First-principles data

crystal & space group & method & result \\
\hline
orthorhombic TiTaB$_4$ & Cmcm & DFT-r2SCAN & density 8.54 g/cm³; energy above competing phases 3 meV/atom; cohesive energy 7.17 eV/atom; states at Fermi level 0.23 per eV per atom \\
SrRuO4 & I41/a & DFT-r2SCAN & density 4.80 g/cm³; energy above competing phases -2 meV/atom; cohesive energy 5.05 eV/atom \\
cubic Ca$_7$Al & Fm-3m & DFT-PBE & density 1.71 g/cm³; energy above competing phases 123 meV/atom; cohesive energy 2.05 eV/atom; states at Fermi level 1.14 per eV per atom \\
elpasolite K$_2$LiScF$_6$ & Fm-3m & DFT-r2SCAN & density 3.03 g/cm³; energy above competing phases -24 meV/atom; cohesive energy 4.87 eV/atom \\